Compound	Symmetry	System	Functional	Remark	Result
SiBiSe3	R-3	-	r2SCAN+D3(BJ)	-	CBM effective mass 0.19 m_e
MgZnSe2	P3m1	-	GGA-PBEsol	-	formation energy per atom -0.9 eV per atom
Mg5Zr3	I4/mmm	-4.5% biaxial strain in the (001) plane, other dimensions held	DFT-LDA	-	DOS near E_F (about ±0.2 eV) 0.876 states/eV per atom
Ni3Pt2Ag	Cm	-	GAM	doubtful: it includes the strain energy of another functional's geometry	formation energy per atom 0.1 eV per atom